Calculated properties

Ru(CH3)Cp(CO)2 adsorbed on Ru(0001); r²SCAN+rVV10//rev-vdW-DF2 (remark: the same calculation in rev-vdW-DF2 missed its lab check on binding energies); harmonic free energy of adsorption at 10 Pa (200 °C) -1.88 eV; harmonic free energy of adsorption at 10 Pa (300 °C) -1.57 eV; harmonic free energy of adsorption at 10 Pa (400 °C) -1.26 eV
gas-phase dissociative electron attachment e⁻ + WO(NMe2) → W(NMe2) + O⁻; ωB97M-V//ωB97X-D3(BJ) (remark: not checked against measurements); thermochemical threshold energy at 0 K 5.67 eV
gas-phase dissociation AlMe(SiH3) → Al(SiH3) + CH3; B2GP-PLYP-D3(BJ)//ωB97X-D3(BJ) (remark: not checked against measurements); bond dissociation energy at 0 K 2.05 eV
wurtzite Al<sub>0.67</sub>Sc<sub>0.33</sub>N alloyed with Y at 2.08% of the cation sites, fully relaxed, one Al<sub>31</sub>Sc<sub>16</sub>YN<sub>48</sub> SQS, uniform switching through the layered hexagonal (P6_3/mmc) structure; HSE06 on r²SCAN+rVV10 geometries (remark: not checked against measurements); switching barrier 83.3 meV per formula unit
amorphous InGaZnO4 of low density (5.53 g/cm³), Ga atom (bonded to 5 O at 1.87 to 2.14 Å), defect-free, quenched sample 7; r²SCAN (remark: such values missed their lab check; a learned potential made the glass); quadrupole coupling C_Q of ⁷¹Ga -18.8 MHz; field-gradient asymmetry η 0.40
CHNH<sub>2</sub>(ads) → CHNH(ads) + H(ads) on the Mo(110) surface; harmonic transition-state theory on rev-vdW-DF2 (remark: this method missed its lab check on barriers); log10 of the forward rate constant in s⁻¹ (200 °C) 7.0; log10 of the forward rate constant in s⁻¹ (300 °C) 8.1; log10 of the forward rate constant in s⁻¹ (400 °C) 8.9; log10 of the backward rate constant in s⁻¹ (300 °C, per site at unit coverages) -3.0
zinc-blende SiGe, nearest-neighbor P<sub>Ge</sub>–V<sub>Si</sub> pair, an ordered alloy, charge -1, spin 1, about C3v symmetry, nucleus: Si with 4 Ge at 2.40 Å, 6.17 Å from the atom with the most spin, mean of 3 alike; DD-PBE0 on HSE06 geometries (remark: the ground state is unsure); net spin on the atom (in its Voronoi cell) 0.012 electrons
densified a-SiO<sub>2</sub>, one H2O molecule, passing through a ring of 10 Si and 10 O at one periodic cell's bottleneck, centred 2.01 Å from the nearest atom of the undisturbed structure, closest contact 1.87 Å between H of the gas and O of the glass; r²SCAN+rVV10 (remark: the glass is a bond-switching model; a lower path may be missing); length of the hop over the barrier 2.0 Å; largest net move of an atom of the glass in the hop over the barrier 0.5 Å; barrier of that single hop from its shallower side (at coarser settings) 0.16 eV; barrier of that single hop from its deeper side (at coarser settings) 0.22 eV
the gas-phase dissociation SF5 → SF4 + F; r²SCAN-D4//ωB97X-D3(BJ) (remark: not checked against measurements); bond dissociation energy at 0 K 2.01 eV
Cl at the Σ3 (111)[1-10] symmetric tilt grain boundary (coherent twin) in fcc Cu, substituting for Cu, 6.02 solute atoms per nm²; LAK + Landauer transport (remark: the same calculation in r2SCAN missed its lab check on pure metals' clean boundaries; the solute hardly binds there; the solute's site lies off the boundary plane; the solute changed the boundary's structure; the solute may have parted the grains; may not be converged); specific resistance added to the clean boundary's 7.37 fΩ m²; specific resistance 7.40 fΩ m²; mean electron reflection probability 89.2 %; Landauer conductance per area 0.1206 ×10¹⁵ S/m²
gaseous TaF2, name: tantalum difluoride; binary-encounter-Bethe (BEB) theory on Hartree-Fock orbitals with an ωB97M-V threshold (remark: not checked against measurements; Hartree-Fock's electronic state may differ from DFT's; a ground state's spin is unsure); total electron-impact ionization cross section at 10 eV 0.263 Å²; total electron-impact ionization cross section at 12 eV 0.784 Å²; total electron-impact ionization cross section at 15 eV 1.45 Å²; total electron-impact ionization cross section at 20 eV 2.54 Å²; total electron-impact ionization cross section at 30 eV 4.38 Å²; total electron-impact ionization cross section at 50 eV 5.91 Å²
gaseous P(OEt)2, name: diethoxophosphorus; ωB97X-D3(BJ); P-O distance (center to ligand) 1.630 Å; O-P-O angle 103 degrees